Calculated properties

## NaBiO3 in C2/m
DFT (r2SCAN) results
relative energy E_rel (reference: R-3c structure): -15.10 meV per atom

## LiNbO3 in C2/m
DFT-PBEsol results
remark: doubtful: it includes the strain energy of another functional's geometry
relative energy E_rel (reference: R-3c structure): 21.38 meV per atom

## cubic LaGaO3
DFT-PBE results
remark: doubtful: it includes the strain energy of another functional's geometry
relative energy E_rel (reference: R-3c structure): 57.18 meV per atom